First-principles data

1. amorphous InGaO_x (In/Ga = 1/2), In atom (neighbours O at 2.14, 2.14, 2.15, 2.21 and 2.29 Å; nearest metal Ga at 3.20 Å; 3.0 Å from the defect) at an O vacancy holding one H (charge 0; as H on metal; the missing O was bonded to 1 In and 2 Ga; nearest metals Ga at 1.7 Å, In at 2.1 Å, Ga at 2.4 Å, In at 3.0 Å and Ga at 3.6 Å): LAK on r2SCAN geometries (remark: a learned potential made the glass; it may ionize in a larger cell; this form is never the stable one in HSE06) l = 0 component of the spin population in the atom's PAW augmentation sphere 0.021 electrons, p contribution to the atom's net spin in its projector augmented-wave (PAW) sphere 0.012 electrons, local d spin magnetization in the PAW sphere 0.005 electrons
2. Si(001) with an overlayer of Si4O5N2, O atom (bonded to 2 Si at 1.64 Å with an angle of 166°; 2.2 Å from the defect's centre; 0.4 Å into the amorphous Si4O5N2 from the interface) at an N vacancy (charge 0; spin moment 1 μB; 0.4 Å into the amorphous Si4O5N2 from the interface) in a stack: r2SCAN ΔSCF on HSE06 geometries (remark: atoms' shifts narrowly missed their lab check; one small model of the interface; the mean of any spin-split line) ΔBE(O 1s) vs. the interior mean of defect-free amorphous Si4O5N2 -0.66 eV